DFT results

At the r2SCAN+rVV10 level, Y₂HfTe₄S (Pnma) shows a net spin moment of 0.00 Bohr magnetons per atom.
According to DFT-r2SCAN, a (102)-oriented ZnBe₃O₄ surface (I4̄2m) has an ionisation energy of 6.73 eV.
According to NEVPT2, MgTa₂O₆ (Pbcn) has a d–d excitation energy to the ³T_2(F) state of nickel(II) of 0.91 eV, a position of the ³A_2(³F) → ³T_1(³F) band of Ni²⁺ of 1.58 eV and a Ni²⁺ ³T_1(P) band position of 3.21 eV.
According to DFT-r2SCAN, LiCuHgHfO₄ (P2/c) has a net spin moment of 0.00 Bohr magnetons per atom.
According to DFT-r2SCAN, CaY₂PN₄F (I4/mcm) has a mass density of 4.94 g/cc and an E_coh per atom of 5.71 eV/atom.
At the r2SCAN+rVV10 level, Cd₃Al₂Sn₃As₈ (P4̄2m) shows a formation energy from the elements of -0.25 eV/atom.
According to DFT-r2SCAN, AgNbO3 (Pbcm) has a mass density of 6.75 g/cc, a formation energy with respect to competing phases of 15 meV atom⁻¹ and an E_coh per atom of 5.64 eV/atom. In the lab, AgNbO3 (perovskite type) shows a density of 6.782 g/cm³ (X-ray cell volume).
At the r2SCAN+rVV10 level, Cd₂Al₆Te₁₁ (C2) shows a bulk modulus K of 33 GPa.
According to DFT-HSE06, TlCu₃Al₄O₁₂ (Im3̄) has a theoretical lowest direct bandgap of 2.90 eV.
At the DFT-HSE06 level, SrAu₂SnSe₄ (I222) shows a theoretical lowest direct bandgap of 1.33 eV.
According to DFT-r2SCAN, BaPdO₃ (P6₃/mmc) has a G-modulus of 59 GPa and a Young's modulus of elasticity of 152 GPa.
According to DFT-r2SCAN, a dilute Cu solute in Ta₂SiC₃ (R3m) has a copper heat of solution of 0.28 eV, a ΔH_sol(Cu) at saturation of 0.28 eV, a lattice volume change per dissolved copper atom of -0.2 Å^3 and a ΔH_sol(saturation) − ΔH_sol(elemental reference) of 0.00 eV.
According to DFT-r2SCAN, Ho₃CoI₃ (P2₁/m) has a formation energy from the elements of -1.05 eV/atom.
At the r2SCAN+rVV10 level, a (0001)-oriented KTi₅O₄ surface (P6₃mc) shows a surface formation energy of 0.63 J/m².
At the DFT-r2SCAN level, a (001)-oriented Ag₇Ga₆Te₁₃ surface (C2) shows a ΔE_ads(COOH) at the r²SCAN level of -0.03 eV, a ΔE_ads(HCOO) at the r²SCAN level of -0.78 eV and a COOH adsorption energy minus HCOO adsorption energy with the r2SCAN meta-GGA functional of 0.75 eV.
According to DFT-r2SCAN, MgAu₁₄Ga (P4/mmm) has a mass density of 17.05 g/cc, a formation energy with respect to competing phases of 26 meV atom⁻¹, an E_coh per atom of 3.39 eV/atom and a total density of states (TDOS) at EF of 0.33 per eV per atom.